We ran HISS on interstitial B in alpha-quartz SiO2 (space group P3221) (net spin 1 μB at charge 0 and 0 μB at charge -1, in a metastable form at charge -1) (remark: one charge is never the lowest (negative U); a lower electronic state was found; one vibration describes it poorly; such barriers missed their lab check, and real ones can be far lower) and found that its classical barrier to electron trapping by the defect in charge state 0, from configuration-coordinate curves is 0.02 eV, its activation barrier for capture of an electron at charge 0, Marcus model is 0.01 eV and its Marcus barrier for hole capture in charge state -1 is 1.89 eV. When an O vacancy with extra H and F, near the a-SiO2/a-InGaZnO4 interface (a-SiO2 side of interface 1, d = 1.6 Å) is calculated with r²SCAN (remark: one site in one model; shallow levels aren't counted; includes a wider rearrangement of the stack), the stable charge state q for any E_F in the a-InGaZnO4 gap is 2 e.